DFT results

C₆H₄ClNO (P2₁, monoclinic), ε_biax = +2% in the (100) plane | HSE06+D3(BJ) | theoretical minimum direct band gap 2.233 eV
rhombohedral aluminum carbide | LDA (VWN) | theoretical minimum direct band gap 2.025 eV
Al₂Se₃ (aluminum selenide) (Pna2₁, orthorhombic), uniaxial strain ε = -0.8% along [100] | TPSSh | theoretical minimum direct band gap 1.903 eV [lab value: unstrained Al2Se3 (defect wurtzite, P63mc): band gap 3.1 eV (300 K)]
WHfO₅ (Cm, monoclinic) | HSEsol | theoretical minimum direct band gap 2.108 eV